When Cu₅Ag₄ (space group P-1) is calculated with GGA-PBEsol, the electronic DOS in a window of about ±0.2 eV centered on the Fermi energy is 0.279 states/eV per atom.

When the (0 1 0) surface of Nb₂HfP (space group Cmcm) (14.7 Å thick) is calculated with TM, the electronic DOS in a window of about ±0.2 eV centered on the Fermi energy is 0.685 states/eV per atom.

We ran MS1 on Sn substituting for Ge in Cu7Ge (space group Fm-3m) (1 in 4) (remark: doubtful: it includes the strain energy of another functional's geometry) and found that its substitution energy E_sub is 0.4 eV.

When bismuth replacing tellurium (Bi_Te) in ordered KLiSe₀.₅Te₀.₅ (space group P4mm) (1-in-4 replacement) is calculated with GGA-PBEsol (remark: doubtful), the total magnetic moment per cell is 0.333 μ_B and the maximum site-projected spin moment is 0.113 μ_B.